DFT results

Task: estimate the DD-RSH-CAM result for Rb substituting for K (site 2 of 2) in K2PbHgCl6 (space group R3) (1 in 6).
Answer: calculated largest energy gap near the Fermi level 4.053 eV and calculated energy of the lowest unoccupied state relative to the highest occupied state 4.053 eV

Q: What does HSE give for Sc4Si3 (space group I-43d)?
A: The electronic density of states near the Fermi level (within about 0.4 eV) is 0.368 states/eV per atom.

Q: What does r²SCAN give for tetragonal ZrTiSn(1 0 0) (space group I4/mmm, tetragonal) (7.9 Å thick) (remark: doubtful)?
A: The magnetic moment per atom is 0.52 μB per atom.

Task: estimate the PBEsol+DMFT result for tetragonal CoNi4(0 0 1) (space group I4/m, tetragonal) (5.2 Å thick).
Answer: largest long-lived d-shell local moment in the paramagnetic state 1.792 μ_B and largest instantaneous d-electron local moment 1.923 μ_B

Task: estimate the r²SCAN result for tetragonal CaRh2Al2(1 0 0) (space group P4/mbm, tetragonal) (11.1 Å thick).
Answer: avg. NN distance rNN 2.564 angstrom, film thickness measured between the outermost atomic centers 9.370 angstrom and smallest interatomic separation 2.427 angstrom

Q: What does GGA-PBEsol give for monoclinic InAl2P3(0 1 0) (space group Cc, monoclinic) (11.9 Å thick)?
A: The calculated Eg is 1.24 eV.

Task: estimate the r2SCAN+D3(BJ)-ATM result for TaW4S8Se2 (space group Cm).
Answer: volume 18.9 Å³ per atom

Task: estimate the optPBE-vdW result for the neutral V_Mg defect (site 1 of 2) in rhombohedral Mg4ZrNb3N8 (space group R-3m, rhombohedral) (32-atom supercell, referenced to the pure elements).
Answer: E_form 2.87 eV

Task: estimate the WC result for Au substituting for Ir in Fe3Ir (space group R-3m) (1 in 8).
Answer: electronic density of states near the Fermi level (within about 0.4 eV) 0.910 states/eV per atom, spin polarization near the Fermi level -6.60 %, net μ_spin per cell 65.75 μ_B and largest atomic spin magnetic moment 2.546 μ_B

Task: estimate the AM05 result for monoclinic Cs2Mg2KTlTe4 (space group Cm, monoclinic) (remark: doubtful).
Answer: orientationally averaged effective hole mass (harmonic average) 0.712 m_0

Task: estimate the PET-MAD-S 1.6 (machine-learned potential) result for tetragonal Ca3MgAg2 (space group P4/mmm, tetragonal).
Answer: elastic stiffness coefficient c44 23.53 GPa, polycrystalline Poisson's ratio ν (Hill average) 0.297, polycrystalline longitudinal elastic wave velocity vl 3.950 km/s, isotropic aggregate VS 2.122 km/s and ΘD (elastic) 235.1 K

Task: estimate the r²SCAN result for orthorhombic TiHf2NbO8(0 1 0) (space group Cmmm, orthorhombic) (10.2 Å thick).
Answer: electronic density of states near the Fermi level (within about 0.2 eV) 0.124 states/eV per atom, spin polarization near the Fermi level 99.24 % and largest atomic spin magnetic moment 0.676 μ_B

Q: What does r²SCAN give for the In_Al defect in rhombohedral Ca2PdAl3 (space group R-3m, rhombohedral) (1 out of 12)?
A: The length of lattice vector a is 5.580 angstrom, the unit cell dimension c is 13.59 angstrom, the average distance from the dopant site to its 6 nearest neighbors is 2.869 angstrom and the relative change in volume per atom is 1.523 %.

Q: What does r2SCAN+rVV10 give for a neutral S vacancy (site 1 of 2) in TiMo3S2Te6 (space group P3m1) (36-atom cell)?
A: The electronic density of states near the Fermi level (within about 0.4 eV) is 0.383 states/eV per atom.

Task: estimate the r2SCAN+D3(BJ) result for the neutral v_N defect (next to 2 S) in triclinic VS2N3Cl2 (space group P-1, triclinic) (32 atoms per supercell).
Answer: net μ_spin per cell 1 μ_B and largest atomic spin magnetic moment 0.731 μ_B

Task: estimate the HSE result for the (100) surface of CuNb2O6 (space group P-1) (3.6 Å film) (remark: not the ground state).
Answer: magnetic moment per atom 0.11 μB per atom

Task: estimate the LDA result for a neutral Zn vacancy (next to 4 Te) in CdZn3S2Te2 (space group P3m1) (32-atom cell).
Answer: calculated largest energy gap near the Fermi level 0.362 eV and calculated energy of the lowest unoccupied state relative to the highest occupied state 0.000 eV

Task: estimate the TM result for monoclinic Ga2AlB2As5(0 1 0) (space group Cm, monoclinic) (7.4 Å thick).
Answer: electron affinity 4.27 eV

Q: What does GGA-PBEsol give for tetragonal Ba4Zn6TlGaSn8 (space group I-42m, tetragonal)?
A: The electronic density of states near the Fermi level (within about 0.4 eV) is 0.279 states/eV per atom, the highest Γ-point phonon frequency of the simulation cell is 189.2 cm^-1 and the alloy formation enthalpy from the P-4m2 parent compounds Ba2Zn3GaSn4 and Ba2Zn3TlSn4 is -1.765 meV atom⁻¹.

Q: What does vdW-DF2 give for the Sb_Se defect in a sheet of Mg2SeI2 (1 out of 7) (remark: doubtful: it includes the strain energy of another functional's geometry)?
A: The substitution energy E_sub is 2.94 eV.

Q: What does HSE give for the Cl_Br defect in cubic Fr2ScTlBr6 (space group Fm-3m, cubic) (1 out of 24)?
A: The substitution energy E_sub is -0.37 eV.

Task: estimate the r2SCAN+rVV10 result for the Nb_Fe defect in L12 Ni3Fe (1 out of 8).
Answer: substitution energy E_sub 0.05 eV

Task: estimate the SCAN+rVV10 result for the neutral W_Cr defect in cubic WCr4Al (space group F-43m, cubic) (24-atom supercell, referenced to the pure elements) (remark: doubtful: it includes the strain energy of another functional's geometry).
Answer: E_form 0.45 eV

Task: estimate the SevenNet-l3i5 (machine-learned potential) result for tetragonal Mg2LaPt2 (space group I4/mmm, tetragonal).
Answer: volume 21.1 Å³ per atom

Task: estimate the r2SCAN+rVV10 result for Rh5Ni4 (space group I4/mmm).
Answer: calculated Eg 0.00 eV

Q: What does LDA give for tetragonal RbSrCl2Br(1 0 1) (space group P4/mbm, tetragonal) (9.4 Å thick)?
A: The VBM depth below vacuum is 6.83 eV.

Q: What does HISS give for tetragonal Ti3Sb(1 0 1) (space group I4/mcm, tetragonal) (4.6 Å thick) (remark: doubtful: it includes the strain energy of another functional's geometry)?
A: The γ_surf is 1.51 J m-2.

Task: estimate the HSE result for a (11-20) surface slab of SrPdSb (thickness ≈ 9 Å, indices referred to the ordered cell, As substituted for the outermost Sb).
Answer: electronic density of states near the Fermi level (within about 0.2 eV) 0.629 states/eV per atom

Q: What does SevenNet-l3i5 (machine-learned potential) give for tetragonal CsTl2NbTe4(0 0 1) (space group I-42m, tetragonal) (9.0 Å thick)?
A: The γ_surf is 0.05 J m-2.

Q: What does r2SCAN+SOC give for Nb2MoGa2 (space group P4/mbm)?
A: The electronic density of states near the Fermi level (within about 0.2 eV) is 0.328 states/eV per atom.

Task: estimate the SevenNet-l3i5 (machine-learned potential) result for Sn2Te5 (space group C2/m).
Answer: ΔHf -0.12 eV/atom

Q: What does HSE give for chalcopyrite CuGaSe2 (space group I-42d)?
A: The calculated direct band gap is 1.358 eV.
In experiments on it, the band gap is 1.73 eV (chalcopyrite, low temperature).